Formula  Symmetry  System  Theory  Density of states within about 0.4 eV of the Fermi level [states/eV per atom]
AsNbSc  P4/nmm  titanium at the scandium position, 1 in 8  r2SCAN  0.549
In₇Sn₅  Pmm2  -  PBEsol  0.459